First-principles data

tetragonal Ca2ZnNSb (space group P4/mmm) | PET-OMAD-S (machine-learned potential) | C44 65.40 GPa | polycrystalline Poisson's ratio ν (Hill average) 0.197 | longitudinal sound velocity v_l (polycrystalline) 5.467 km/s | v_t (polycrystal) 3.358 km/s | Debye temperature from elastic constants 410.9 K
Cu2MnZrS4 (space group Fmm2), Fe substituting for Mn, 1 in 4 | DFT-HSE06 | computed gap between the highest occupied and lowest unoccupied levels 2.229 eV | total spin magnetic moment of the cell 1 μB | maximum site-projected spin moment 4.336 μB
monoclinic Ga2AlAsTe3 (space group Cm) | DFT-PBEsol | computed lowest direct bandgap 0.159 eV
tetragonal Au4Sn (space group I4/m) | DFT-PBEsol | average DOS within approximately ±0.4 eV of the Fermi level 0.306 states/eV per atom
CsKZnSn (space group Amm2), neutral Cs vacancy, 32-atom cell, from the pure elements | DFT-r2SCAN | defect formation enthalpy ΔH_f 1.23 eV
ZrPtSe2Te2 (space group P-3m1) | r²SCAN+SOC | average DOS within approximately ±0.4 eV of the Fermi level 0.292 states/eV per atom
trigonal CsInVCl6(11-20) slab (space group P312), 6.5-Å-thick slab | DFT (LDA) (remark: not the ground state) | computed band gap 0.40 eV
Bi2SSeI2, Cl atom occupying an I lattice site (site 2 of 2) in a sheet, substitution level 1/12 | BLYP | computed largest energy gap near the Fermi level 1.647 eV | computed gap between the highest occupied and lowest unoccupied levels 1.647 eV
Ag8In (space group I4/mmm), (100) surface, 17.3 Å film | mBEEF | work function 4.14 eV
orthorhombic Mg5Zn3O8 (space group F222), neutral Mg monovacancy (site 1 of 3), 32 atoms per supercell | DFT-HSE06 (remark: doubtful: a hybrid seldom loses a moment, so this one has probably kept a false state from its start) | computed largest energy gap near the Fermi level 3.408 eV | computed gap between the highest occupied and lowest unoccupied levels 0.000 eV | total spin magnetic moment of the cell 0.000 μB | maximum site-projected spin moment 0.283 μB
tetragonal Ba2Cu3BiO6 (space group P4/mmm), neutral Bi monovacancy, 48 atoms per supercell | DFT-r2SCAN | average displacement of first-nearest-neighbor atoms away from the defect site 0.177 Å | maximum change in position of a host atom 0.199 Å
CrPdAgAu (space group Pmmm) | LDA (VWN) | magnetic moment per atom 1.03 μB per atom